Computed values

the reaction cyclo[CCH(O)CHCHCHCH2]* → cyclo[CCH(O)CHCHCHCH]* + H* on Rh(211) / harmonic transition-state theory on r2SCAN+rVV10//rev-vdW-DF2 (remark: the same calculation in rev-vdW-DF2 missed its lab check on barriers; the slab's lower magnetic state isn't used) / 200 °C forward rate constant, log10(k/s⁻¹) 6.8 / 300 °C forward rate constant, log10(k/s⁻¹) 8.0 / 400 °C forward rate constant, log10(k/s⁻¹) 8.9 / log10(k_rev/s⁻¹) at 300 °C, per site at unit coverages 3.5
gaseous ClO2, name: chlorine dioxide / ωB97M-V//ωB97X-D3(BJ) / O 2p contribution to the orbital occupied by the extra electron at the optimized anion geometry 65 % / Cl 3p contribution to the orbital occupied by the extra electron at the optimized anion geometry 32 % / root-mean-square radius of the excess electron's orbital at the optimized anion geometry 1.5 Å
WCl5 adsorbate on OH/NH-terminated β-Si3N4(0001) (6.0 OH nm⁻², 6.0 NH nm⁻²), adsorbed as the whole molecule, 0.67 per square nanometre / r2SCAN+rVV10 (remark: the surface is metastable, as it has a lower form; a bond of the surface opens) / min. d(W–O), adsorbate W to surface O 1.91 Å / shortest donor-H-to-acceptor distance in O-H···Cl hydrogen bonds from the surface 2.10 Å / largest W-Cl bond length change upon adsorption 0.189 Å
gaseous InCl2(SMe), name: dichloro(methanethiolato)indium / binary-encounter-Bethe (BEB) theory on Hartree-Fock orbitals with an ωB97M-V threshold (remark: not checked against measurements) / total electron-impact ionization cross section Q_ion(70 eV) 15.8 Å² / total electron-impact ionization cross section Q_ion(100 eV) 15.3 Å² / total electron-impact ionization cross section Q_ion(200 eV) 12.1 Å² / total electron-impact ionization cross section Q_ion(500 eV) 7.11 Å² / total electron-impact ionization cross section Q_ion(1000 eV) 4.33 Å²
the gas-phase dissociative ionization e⁻ + MoCl4(NCMe)2 → MoCl3(NCMe)2 + Cl⁺ + 2 e⁻, NCMe: acetonitrile / PBE0-D3(BJ)//ωB97X-D3(BJ) (remark: not checked against measurements) / thermochemical threshold at 0 K 15.87 eV
unsupported (0001) nanosheet of 6 cation layers taken from the wurtzite polymorph of AlN (P6_3mc), 2×2 periodicity, ion pairs adsorbed at 3 per 33 Å², NH2⁻ on the positive side and H⁺ on the negative side / r2SCAN+rVV10 (remark: not checked against measurements; sensitive to the arrangement of H; the k-mesh can miss a band edge) / electron affinity χ of the positively poled surface, referenced to the bulk conduction band minimum 0.90 eV / EA (bulk band edge, negative polar face) -0.65 eV
amorphous HfO2 with 6.7 OH per 100 Å² of surface, reaction O-H* + Ru(EtCp)2 → O-Ru(EtCp)* + EtCpH (Ru(EtCp)2 = bis(ethylcyclopentadienyl)ruthenium) at a full inhibitor layer of butylphosphonic acid (bound by BuPO3H2 + OH* → PC4H10O3* + H2O; 3.3 per nm²), less one molecule per cell,, 1.19 nm² slab cell, gas phase at 10 Pa / transition-state theory on ωB97M-V//r2SCAN+rVV10 (remark: not checked against measurements; an unconfirmed saddle; one patch of a glass that a learned potential made; with estimated vibrations) / base-10 logarithm of the per-site net rate in s⁻¹ at 150 °C, assuming no competing reactions -15.6 / base-10 logarithm of the per-site net rate in s⁻¹ at 250 °C, assuming no competing reactions -11.1 / base-10 logarithm of the per-site net rate in s⁻¹ at 350 °C, assuming no competing reactions -9.5
gas-phase dissociation In(CH2tBu)Cl2 → In(CH2tBu)Cl + Cl / B2GP-PLYP-D3(BJ)//ωB97X-D3(BJ) (remark: not checked against measurements) / bond cleavage energy at 0 K 3.89 eV
one V atom on free-standing monolayer h-BN with a six-atom hole (one ring) whose 6 rim atoms each carry one H / RPBE on r2SCAN+rVV10 geometries (remark: the same calculation in r2SCAN+rVV10 missed its lab check) / E_ads at the most favorable site, referenced to the isolated atom, positive for binding 0.30 eV / transition-state energy for penetration relative to the free atom 0.22 eV / energy at the most stable site relative to an adatom on the pristine sheet -0.02 eV / saddle-point energy for permeation through the sheet, relative to an adatom on the pristine sheet 0.50 eV
2×1-reconstructed Si(001) with rebonded SB steps, otherwise H-terminated, reaction GeCl2(g) → GeCl2* (addition to dangling bonds; the Ge atom bridges the two sites) at the two atoms of the upper terrace's last dimer (bare Si and bare Si), 4.73 nm² supercell / HSE06-D3(BJ)//r2SCAN+rVV10 with a ωB97M-V cluster correction (remark: not checked against measurements; one of the step's bonds has already formed) / energy of adsorption before reaction, with negative values for bound states -1.37 eV
H_i in a-In-Ga-Zn-O (In:Ga:Zn = 2:1:3), q = -1, hydroxyl with O–Ga = 1.95 Å and O–In = 2.15 Å, next O at 1.63 Å from H / r²SCAN (remark: a learned potential made the glass; this method's wavenumbers just missed their lab check) / O-H stretching vibration wavenumber without anharmonic correction 2813 cm^-1 / R_O-H 1.011 Å / Bader charge of the hydrogen atom 0.62 e
gaseous HfEt(NMe2)3, name: tris(dimethylamido)(ethyl)hafnium / ωB97X-D3(BJ) / energy of zero-point vibrations 8.424 eV
(101) surface of α-cristobalite SiO2 with 4.9 Q³ silanols/nm², band of the antisymmetric C-H stretch of CH3 bonded to C (12 modes per cell) at the reacting site after the step O-H* + Mo(NtBu)2(NMe2)2 → O-Mo(NtBu)2(NMe2)* + HNMe2, 1.6 nm² surface cell / rev-vdW-DF2 (remark: the product may have lower forms) / average length of the bonds undergoing the stretching vibration 1.101 Å
a shorted capacitor of wurtzite Al0.75Sc0.25N (0001) between Cu(111) electrodes, 8 cation planes thick, ordered alloy with zigzag chains of the rarer cation, fcc Cu strained to fit the film, abrupt single-domain model / PBEsol on r2SCAN+rVV10 geometries (remark: not checked against measurements) / out-of-plane electric field in the film (negative when opposite to the polarization) 0.3 MV/cm
fragmentation of surface-bound Mo(NH2)Cl3 into surface-bound MoCl3 and NH2 on the (001) face of beta-Mo2N terminated by molybdenum and nitrogen / harmonic transition-state theory on RPBE//rev-vdW-DF2 / 200 °C forward rate constant, log10(k/s⁻¹) 0.7 / 300 °C forward rate constant, log10(k/s⁻¹) 2.8 / 400 °C forward rate constant, log10(k/s⁻¹) 4.4 / log10(k_rev/s⁻¹) at 300 °C, per site at unit coverages 8.2
Cu9Al4 (space group P-43m) / rev-vdW-DF2 / harmonic formation enthalpy at 298 K -0.211 eV per atom